[sX-LDA] PbAgPr (P6₃mc, no. 186) (remark: not the ground state): theoretical VBM–CBM gap = 0.0 eV
[HSE] Ti₂CoGe₂(100) surface (P4/mbm, no. 127), 12.1 Å film: theoretical VBM–CBM gap = 0.0 eV
[HSEsol] AlInBP₃(010) surface (Imm2, no. 44), 9.2 Å film (remark: doubtful: the gap is so narrow that the bands may be crossed or inverted): theoretical VBM–CBM gap = 0.1 eV
[TM] AuLiP₂ (C2/m, no. 12): theoretical VBM–CBM gap = 0.3 eV